Computed values

a-SiO2 with 4.1 surface OH sites per nm², band of the antisymmetric C-H stretch of CH2 bonded to C and N (mixed with the symmetric C-H stretch of CH3 bonded to C; the higher in wavenumber of 2 such; one mode per cell) at the reacting site before the step (O)2Hf(NEtMe)2* + H2O → (O)2Hf(NEtMe)(OH)* + HNEtMe (earlier: Hf(NEtMe)4 binds at O-H and loses NEtMe as HNEtMe, then the grafted group loses NEtMe as HNEtMe to another O-H), in-plane cell area of 1.5 nm²; rev-vdW-DF2 (remark: one small patch, and a learned potential made the glass); mean length of the stretching bonds: 1.107 Å